Simulation summary

ZrHf$_2$S$_4$Te$_2$ in C2/m, No. 12, free-standing 2D crystal, 2 layers / HSE06+D3 / cleavage energy 0.2 J/m²
(11$\bar{2}$0)-oriented ordered InP$_{0.5}$As$_{0.25}$Sb$_{0.25}$ surface in P3m1, No. 156, 4.3 Å film / DFT-r2SCAN / mean distance to the nearest neighbour 2.554 Å / distance between the film's outermost nuclei 3.226 Å / shortest distance between two atoms 2.486 Å
NiMo$_2$Ti$_3$ in P4/mmm, No. 123 / DFT-PBEsol / elastic constant C33 282.3 GPa / elastic constant C44 26.74 GPa / Poisson's ratio (Hill average) 0.403
Ni$_9$Ti$_2$Sb in P4/mmm, No. 123, v$_{Ni}^{0}$ (site 2 of 4), 48-atom cell / DFT-PBEsol / density of states within about 0.4 eV of the Fermi level 0.503 states/eV per atom